{"formula": "InAg5", "sg": "R32", "case": "Cd incorporated on the In sublattice, 1 out of 4", "xc": "r²SCAN+D4+SOC", "remark": "doubtful: it includes the strain energy of another functional's geometry", "substitution energy [eV]": 0.04}